Calculated properties

[PBE0-D3(BJ)//ωB97X-D3(BJ)] gaseous Ga(O2CH), name: (formato)gallium (remark: not checked against measurements): vertical ionization energy = 9.42 eV, adiabatic ionization energy = 9.23 eV, adiabatic electron affinity (the anion is rearranged) = 0.20 eV, anion vertical detachment energy (the anion is rearranged) = 0.76 eV
[ωB97M-V//ωB97X-D3(BJ)] gaseous ZnMe(nBu), name: butyl(methyl)zinc: vertical ionization energy = 8.92 eV
[r2SCAN-D4//ωB97X-D3(BJ)] gaseous Ti(SH)2, name: bis(sulfanyl)titanium (remark: not checked against measurements): vertical ionization energy = 7.58 eV, adiabatic ionization energy = 7.37 eV, vertical electron affinity = 1.03 eV
[CCSD(T)//ωB97X-D3(BJ)] gaseous 1,4-C6H4F2, name: 1,4-difluorobenzene: vertical ionization energy = 9.42 eV, adiabatic ionization energy = 9.13 eV
[PBE0-D3(BJ)//ωB97X-D3(BJ)] gaseous LuI3, name: lutetium triiodide (remark: not checked against measurements): vertical ionization energy = 9.17 eV, adiabatic ionization energy = 8.99 eV, adiabatic electron affinity = 1.77 eV
[PBE0-D3(BJ)//ωB97X-D3(BJ)] gaseous RhCp(py), name: (cyclopentadienyl)(pyridine)rhodium (remark: not checked against measurements): vertical ionization energy = 7.15 eV, adiabatic ionization energy (the cation is rearranged) = 6.25 eV, adiabatic electron affinity (the anion is rearranged) = 0.54 eV
[PBE0-D3(BJ)//ωB97X-D3(BJ)] gaseous B(O)Me, name: methyloxoboron (remark: not checked against measurements): vertical ionization energy = 12.41 eV, adiabatic ionization energy = 11.92 eV
[ωB97M-V//ωB97X-D3(BJ)] gaseous SiMe(OEt), name: ethoxo(methyl)silicon (remark: not checked against measurements): vertical ionization energy = 8.30 eV, adiabatic ionization energy = 7.83 eV
[PBE0-D3(BJ)//ωB97X-D3(BJ)] gaseous InMe(OSiMe3), name: methyl(trimethylsiloxo)indium (remark: not checked against measurements): vertical ionization energy = 7.46 eV, adiabatic ionization energy = 6.39 eV, vertical electron affinity = 1.39 eV, adiabatic electron affinity = 1.83 eV, anion vertical detachment energy = 2.16 eV
[B2GP-PLYP-D3(BJ)//ωB97X-D3(BJ)] gaseous Si(iPr)4, name: tetraisopropylsilane (remark: not checked against measurements): vertical ionization energy = 9.00 eV, adiabatic ionization energy = 8.16 eV
[PBE0-D3(BJ)//ωB97X-D3(BJ)] gaseous GeOBr2, name: dibromooxogermanium: vertical ionization energy = 10.35 eV
[r2SCAN-D4//ωB97X-D3(BJ)] gaseous Al(EtCp), name: (ethylcyclopentadienyl)aluminium (remark: not checked against measurements): vertical ionization energy = 7.50 eV, adiabatic ionization energy = 7.15 eV